DFT results

With DD-RSH-CAM, we obtain for Ge3SnO6 in R-3 a theoretical bandgap energy of 2.7 eV.

With PBEsol, we obtain for Ga4Al3PAs6 in R3m a volume of 22 Å3/atom.

With HSE06, we obtain for Hg3CdSeTe3 in Pmm2 a formation energy of -0.4 eV/atom.

With optB88-vdW, we obtain for Ag2GaAlO4 in Pnnm (remark: doubtful: it includes the strain energy of another functional's geometry) a formation energy of -1.8 eV/atom.

Calculations on Sc2C3N6 in C2/m with r2SCAN yield a theoretical bandgap energy of 2.1 eV.

Calculations on GaBP2 in R3m with r2SCAN+D3(BJ) yield an electron effective mass m* of 0.31 m₀.

With PBEsol, we obtain for InGa4N4Sb in R3m a formation energy of -0.4 eV/atom.

With MACE-MPA-0 (machine-learned potential), we obtain for BaSrAuAs in F-43m a B_0 of 32 GPa.

With HSE06, we obtain for CaMgS2 in P4/mmm (remark: doubtful: it includes the strain energy of another functional's geometry) an energy relative to the R-3m phase of 53.97 meV/atom.

Calculations on SrAlAgSn2 in I-4m2 with r2SCAN yield a DOS near E_F (about ±0.2 eV) of 0.308 states/eV per atom, a directionally averaged bare plasma frequency of 3.411 eV, a ħω_p,ab of 3.700 eV, a c-axis unscreened plasma energy of 2.744 eV, an orientation-averaged ρλ product of 27.82 10⁻¹⁶ Ω m² and a basal-plane ρλ of 24.17 10⁻¹⁶ Ω m².

Calculations on Hf3ZrSn2 in P-4m2 with r2SCAN yield a formation energy of -0.4 eV/atom.

With PET-OMAD-S (machine-learned potential), we obtain for TiRhPtAu in Pmmm (at the lattice parameters of ZrRhPtAu) (remark: without LO-TO splitting) a maximum zone-center phonon frequency (no LO-TO splitting) of 169 cm^-1.

Calculations on In4P3Te in Pm-3m with r2SCAN yield a formation energy of -0.1 eV/atom.

With HSE06, we obtain for ZnSe (at 1 GPa) a theoretical minimum direct energy gap of 2.437 eV. Experimentally, ZnSe (cubic, F-43m) at ambient pressure has a band gap of 2.67 eV (300 K).

With HSE06+D3, we obtain for HgAlSF in P3m1 a theoretical bandgap energy of 1.7 eV.

With r2SCAN-L, we obtain for Y2AsTe in R-3m (at the lattice parameters of Y2PTe) a DOS near E_F (about ±0.2 eV) of 0.368 states/eV per atom and an average Fermi velocity of 6.215 10⁵ m/s.